r2SCAN predicts that the (010) surface plane of Cd3O2S [Cc] has a surface energy per unit area of 0.63 J m⁻².

r2SCAN predicts that the point defect Mg_i in PdNiSi2 [P21/m] has a Δμ_tot of the cell upon incorporation of a single Mg atom of 0.00 Bohr magnetons.